{"formula": "amorphous InGaZnO4", "case": "O atom (bonded to 2 In and 1 Ga; 3.93 Å from the defect) at an O vacancy holding two H (charge 0; as two H on metals; the missing O was bonded to 1 Ga and 2 Zn; nearest metals Zn at 1.5 Å, Zn at 2.7 Å, Zn at 2.8 Å, Zn at 3.5 Å and Ga at 3.5 Å)", "xc": "r²SCAN", "remark": "not checked against measurements; a learned potential made the glass; the structure isn't a minimum in HSE06; includes a lasting rearrangement of the glass; with the core hole its sign may differ", "initial-state O 1s binding-energy shift (relative to its element's mean in the defect-free film) [eV]": 0.19, "initial-state O 1s binding-energy shift (relative to the same atom without the defect) [eV]": 0.12}